DFT results

Formula; Space group; Theory; Relative contraction on going to the RPA [%]
CsICl2; R-3m, #166; derived from r2SCAN and from the RPA on the volume (on r2SCAN's orbitals); 5.3
CsAgI2 (cesium silver iodide); I4/mcm, #140; derived from r2SCAN and from the RPA on the volume (on r2SCAN's orbitals); 4.7